Computed values

## Pd (space group Fm-3m), F at an interstitial site, F₂ partial pressure of 1 bar, provided no compound precipitates
PBEsol on rescaled r2SCAN geometries results
remark: not checked against measurements; run without spin, though r2SCAN would give the crystal moments
common logarithm of the equilibrium F-to-host atom ratio in solid solution at 100 °C: -27.3
common logarithm of the equilibrium F-to-host atom ratio in solid solution at 400 °C: -16.9
common logarithm of the equilibrium F-to-host atom ratio in solid solution at 800 °C: -12.0

## RuTi (space group Pm-3m), F at an interstitial site, F₂ partial pressure of 1 bar, provided no compound precipitates
PBEsol on rescaled r2SCAN geometries results
remark: not checked against measurements
common logarithm of the equilibrium F-to-host atom ratio in solid solution at 100 °C: -16.9
common logarithm of the equilibrium F-to-host atom ratio in solid solution at 400 °C: -10.9
common logarithm of the equilibrium F-to-host atom ratio in solid solution at 800 °C: -8.1

## Ta₂AlC (space group P6₃/mmc), F at an interstitial site, HF and H₂ partial pressures of 1 bar each, compound formation neglected
r2SCAN+rVV10 on rescaled r2SCAN geometries results
remark: not checked against measurements
common logarithm of the equilibrium F-to-host atom ratio in solid solution at 100 °C: -8.7
common logarithm of the equilibrium F-to-host atom ratio in solid solution at 400 °C: -6.9
common logarithm of the equilibrium F-to-host atom ratio in solid solution at 800 °C: -6.0

## TiTaN₂ (space group I4₁/amd), F at an interstitial site, HF and H₂ partial pressures of 1 bar each, compound formation neglected
DFT-r2SCAN results
remark: not checked against measurements; the real crystal is probably full of vacancies, unlike this ideal one
common logarithm of the equilibrium F-to-host atom ratio in solid solution at 100 °C: -56.9
common logarithm of the equilibrium F-to-host atom ratio in solid solution at 400 °C: -33.5
common logarithm of the equilibrium F-to-host atom ratio in solid solution at 800 °C: -22.6

## Hf (space group P63/mmc), interstitial F, under 1 bar of F2, if no compound forms
PBEsol on rescaled r2SCAN geometries results
remark: not checked against measurements; beyond the dilute limit, so only a formal value
common logarithm of the equilibrium F-to-host atom ratio in solid solution at 100 °C: 42.4
common logarithm of the equilibrium F-to-host atom ratio in solid solution at 400 °C: 21.7
common logarithm of the equilibrium F-to-host atom ratio in solid solution at 800 °C: 12.2

## PtAl₂ (space group Fm-3m), F at an interstitial site, F₂ partial pressure of 1 bar, provided no compound precipitates
PBEsol on rescaled r2SCAN geometries results
remark: not checked against measurements; the lowest interstitial has a host atom off its site, which may take a high barrier to reach; in the undisturbed crystal it would dissolve less, bind to vacancies more strongly and perhaps move faster; beyond the dilute limit, so only a formal value
common logarithm of the equilibrium F-to-host atom ratio in solid solution at 100 °C: 26.3
common logarithm of the equilibrium F-to-host atom ratio in solid solution at 400 °C: 13.2
common logarithm of the equilibrium F-to-host atom ratio in solid solution at 800 °C: 7.2

## Nb₂N (space group P-31m), F at an interstitial site, F₂ partial pressure of 1 bar, provided no compound precipitates
DFT-r2SCAN results
remark: not checked against measurements; beyond the dilute limit, so only a formal value
common logarithm of the equilibrium F-to-host atom ratio in solid solution at 100 °C: 6.4
common logarithm of the equilibrium F-to-host atom ratio in solid solution at 400 °C: 1.4
common logarithm of the equilibrium F-to-host atom ratio in solid solution at 800 °C: -0.8